Calculations on monoclinic Be2Ge2P3As in C2, #5 with PET-MAD-S 1.6 (machine-learned potential) yield an E_f of -0.30 eV atom⁻¹. Calculations on monoclinic Hg3Bi2S2Cl8 in C2/m, #12 with r²SCAN+D3(BJ) yield an E_f of -0.92 eV atom⁻¹. With PET-OMat-S (machine-learned potential), we obtain for monoclinic Au2ZnSiS3Se in Cm, #8 an E_f of -0.32 eV atom⁻¹. With MS1, we obtain for rhombohedral Al6MoO12 in R-3, #148 an E_f of -2.78 eV atom⁻¹. Calculations on Ca2WTiO6 in C2/m with PBEsol yield an E_f of -2.85 eV atom⁻¹. Calculations on tetragonal NiCoAl2 in P4/mmm, #123 with PBEsol yield an E_f of -0.64 eV atom⁻¹. With optB88-vdW, we obtain for HfSi4C4Sn in Cm (remark: doubtful: it includes the strain energy of another functional's geometry) an E_f of 0.20 eV atom⁻¹. Calculations on triclinic C14H14NiO16 in P-1, #2 with vdW-DF yield an E_f of -0.80 eV atom⁻¹. Calculations on CaBi2TiO6 in P-6m2 with PBEsol yield an E_f of -1.99 eV atom⁻¹. Calculations on CoPtBr6 in C2/m (spins ferromagnetic) with r2SCAN (remark: doubtful: it includes the strain energy of another functional's geometry) yield an E_f of -0.59 eV atom⁻¹. Calculations on CuScAlSe2Te2 in C2 with PBEsol yield an E_f of -0.60 eV atom⁻¹. With TPSS, we obtain for rhombohedral MoAg in R-3m, #166 (remark: doubtful: it includes the strain energy of another functional's geometry) an E_f of 0.52 eV atom⁻¹. With r²SCAN+D3(BJ), we obtain for trigonal WMo2S4Te2 in P3m1, #156 an E_f of -0.69 eV atom⁻¹. Calculations on Sr2NCl in Fd-3m with SevenNet-l3i5+D3(BJ) (machine-learned potential) yield an E_f of -1.57 eV atom⁻¹. With r2SCAN, we obtain for monoclinic Be2Ge2PSbAs2 in Pm, #6 (P1 order with 50% unlike pairs) an E_f of -0.12 eV atom⁻¹. Calculations on monoclinic GaLuO3 in P2/m, #10 with GAM yield an E_f of -2.17 eV atom⁻¹. With MACE-MPA-0 (machine-learned potential), we obtain for orthorhombic MnFe5PtCo in Amm2, #38 an E_f of -0.02 eV atom⁻¹. With r2SCAN, we obtain for orthorhombic Ti5NbCo6 in Immm, #71 an E_f of -0.25 eV atom⁻¹. With MS-PBEl, we obtain for tetragonal CdPb4S3Se2 in I4/mmm, #139 (remark: doubtful: it includes the strain energy of another functional's geometry) an E_f of -0.44 eV atom⁻¹. With PBEsol, we obtain for orthorhombic V3C in Pmmn, #59 an E_f of -0.33 eV atom⁻¹. As measured, NiSi2 (Fm-3m) has a formation enthalpy of -0.3014 eV/atom (298 K). With MS-B86bl, we obtain for monoclinic nickel disilicide (NiSi2) in C2/m, #12 (remark: doubtful: it includes the strain energy of another functional's geometry) an E_f of -0.21 eV atom⁻¹. With PBEsol, we obtain for monoclinic AuSn2Bi in P21/m, #11 an E_f of -0.08 eV atom⁻¹. With LDA, we obtain for tetragonal Mg3PtAu2 in P4/mmm, #123 (remark: doubtful: it includes the strain energy of another functional's geometry) an E_f of -0.71 eV atom⁻¹. With r²SCAN-L, we obtain for orthorhombic TaNbIr in Fmmm, #69 (remark: doubtful: it includes the strain energy of another functional's geometry) an E_f of -0.40 eV atom⁻¹.